formula  system  functional  remark  stable charge state q for EF = EV (Si) [e]  defect charge state with the Fermi level at the Si conduction band edge [e]
N_2O≡Si• dangling bond with added S, near the Si₄O₅N₂/Si(001) interface  4.1 Å deep in a-Si₄O₅N₂, measured from interface 1  HISS  one site in one model; shallow levels aren't counted; a lower structure may be missing; the passivant also bonds to other atoms; its rebonding leaves an atom further out short of a bond  1  -1
near-interface Si vacancy in Al₂O₃/Si(001)  8.6 Å into the Si from interface 2, the lower (001) face of Si against Al2O3, at a site bonded to 4 Si  DFT-r2SCAN  one site in one model; shallow levels aren't counted; a broken-symmetry spin state  1  -1